First-principles data

ordered Sn0.5Ge2.5Pb [Cmm2]
functional: PET-OMAD-S (machine-learned potential)
lowest q = 0 optical phonon frequency ν_opt (minus sign if imaginary): 26.28 1/cm

Rh3Ni2 [C2/m]
functional: DFT-r2SCAN
lowest q = 0 optical phonon frequency ν_opt (minus sign if imaginary): 158.1 1/cm

MnRhTe [F-43m]
functional: DFT-r2SCAN
lowest q = 0 optical phonon frequency ν_opt (minus sign if imaginary): 162.9 1/cm

In4GeSb2S [I-42m]
functional: DFT-r2SCAN
lowest q = 0 optical phonon frequency ν_opt (minus sign if imaginary): 43.91 1/cm

CaRh2TlSi [I4mm], under an applied pressure of 5 GPa
functional: SevenNet-0 (machine-learned potential)
lowest q = 0 optical phonon frequency ν_opt (minus sign if imaginary): 80.15 1/cm

CoMoCu [P4/nmm], same cell size and shape as TiMoCu
functional: DFT-r2SCAN
lowest q = 0 optical phonon frequency ν_opt (minus sign if imaginary): 79.94 1/cm

InVSe2 [P-6m2], under +2.25% shear between [0001] and [1-100]
functional: DFT-PBEsol
lowest q = 0 optical phonon frequency ν_opt (minus sign if imaginary): 18.39 1/cm

Ga2AlAsSb2 [I-4m2], uniaxial [110] strain of -3%
functional: DFT-r2SCAN
lowest q = 0 optical phonon frequency ν_opt (minus sign if imaginary): -51.29 1/cm

CoNiTe2O2 [P4mm], +2.4% biaxial strain in the (001) plane
functional: DFT-r2SCAN
remark: doubtful: the cells may be in different spin or electronic states, so their differences needn't come from the stated change
lowest q = 0 optical phonon frequency ν_opt (minus sign if imaginary): 35.68 1/cm

TiCd2 [P6/mmm]
functional: DFT (LDA)
lowest q = 0 optical phonon frequency ν_opt (minus sign if imaginary): 47.26 1/cm

Ba2AlSi [Amm2]
functional: SevenNet-0 (machine-learned potential)
lowest q = 0 optical phonon frequency ν_opt (minus sign if imaginary): 41.84 1/cm

Ti2NbV2Fe [C2/m], -4.5% equibiaxial strain in (100)
functional: DFT-PBEsol
lowest q = 0 optical phonon frequency ν_opt (minus sign if imaginary): 123.7 1/cm